| compound | space group | case | method | remark | result |
|---|---|---|---|---|---|
| TiVO₄ | No. 119 | +1.5% biaxial (001) strain at constant perpendicular cell length | PET-OMat-S (machine-learned potential) | - | elastic strain energy 6.744 meV/atom; avg. in-plane stress (+ = tension) 5.904 GPa |
| ordered In₀.₂Ga₀.₈P₀.₈Sb₀.₂ | No. 44 | - | PET-MAD-S 1.6+D3(BJ) (machine-learned potential) | - | modulus of rigidity (Hill average) 40.25 GPa; Hill Young's modulus EH 101.5 GPa; Hill-averaged Poisson ratio 0.261; hardness (Vickers, empirical estimate) 6.077 GPa; longitudinal wave speed cL in a polycrystal 5.111 km s⁻¹; S-wave velocity of the polycrystalline material 2.908 km s⁻¹ |
| CdZrN₂ | No. 141 | - | PET-MAD-S 1.6 (machine-learned potential) | - | mean atomic volume 13 A^3/atom |
| Mg2LaTaO6 | R-3 | at 5 GPa | DD-RSH-CAM | - | calculated minimum direct energy gap 7.160 eV; median energy of optical excitations 11.87 eV |
| CoPb2 | C2/m | - | HSE03 | doubtful: it relaxed to a cell whose proportions differ from the given one's by over 8% | calculated bandgap energy 0.0 eV |
| ordered Mo₁.₅W₀.₅TiC₃ | No. 164 | - | PBEsol | - | incompressibility 333 GPa |
| SrCa3Au4 | P3m1 | - | HSE06 | - | calculated bandgap energy 0.0 eV |
| NbNi₅ | No. 216 | P = 1.5 GPa | PBEsol | - | electronic density of states near the Fermi level (within about 0.2 eV) 0.752 states/eV per atom |